Calculated properties

Within HISS+SOC, a (100) film of Y2IrSi2 (about 13 Å thick (on the ordered crystal's own axes), with Lu for the outermost Y) is found to have a density of electronic states g(E) within roughly 0.2 eV on either side of the Fermi level of 0.411 states/eV per atom.